First-principles data

- Sr2Au3Ge (R-3m): HSEsol atomic volume 22.0 Å³ per atom
- RuSi2 (I4/mcm): TM atomic volume 13.8 Å³ per atom